We ran AM05 on BiK2S4Y (P2/m) and found that its θ_D^el is 284.9 K.